Computed values

Q: What does DFT-HSE06 give for MgCd4S3Te2 (R3m, No. 160)?
A: The CBM effective mass is 0.17 m0.